Simulation summary

* In4Al2P3Sb2As [R3]: HSE06 (remark: doubtful: it includes the strain energy of another functional's geometry) mixing energy relative to In4Al2P3As3 and In4Al2P3Sb3 in the R3 structure 7.806 meV/atom
* rhombohedral In4Al2P3SbAs2 [R3]: PBEsol mixing energy relative to In4Al2P3As3 and In4Al2P3Sb3 in the R3 structure 4.958 meV/atom